When an oxygen vacancy in Ge(TeO₃)₂ in P2₁/c (on the 4e position, fractional coordinates 0.19, 0.09, 0.24) is calculated with r²SCAN with HSE06 band edges (remark: further charges may be stable), the zero-phonon line for electron capture in charge state +1 is 2.98 eV, the lattice relaxation energy for electron capture by the +1 charge state is 0.99 eV, the mean phonon energy ħω for electron capture at q = +1 is 48 meV, the HR factor S, lower limit (e⁻ capture, charge state +1) is 20.3, the classical activation energy for non-radiative electron capture by a centre of charge +1 is 1.01 eV and the free-to-bound emission peak (radiative electron capture, initial q = +1) is 1.99 eV.
We ran r²SCAN with HSE06 band edges on antisite calcium on the antimony sublattice in PbSb2O6-type CaSb₂O₆ in P3̄1m and found that its zero-phonon line for electron capture in charge state -2 is 1.46 eV, its lattice relaxation energy for electron capture by the -2 charge state is 1.10 eV, its mean phonon energy ħω for electron capture at q = -2 is 52 meV, its HR factor S, lower limit (e⁻ capture, charge state -2) is 21.0 and its classical activation energy for non-radiative electron capture by a centre of charge -2 is 0.03 eV.